Within HSE06+D3(BJ), ReMo2S3Se2Te (Cm) is found to have a DOS near EF (about ±0.4 eV) of 0.344 states/eV per atom.

cristobalite-type PNO (I2_12_12_1, orthorhombic) was studied in DFT (PBEsol), where its lowest zone-centre optic mode frequency (negative when imaginary) equals 214.9 cm^-1, its directionally averaged lattice thermal conductivity κL at 300 K equals 47.23 W/m·K and its isotopically pure lattice thermal conductivity κ_pure at 300 K, averaged over x, y and z equals 47.28 W/m·K.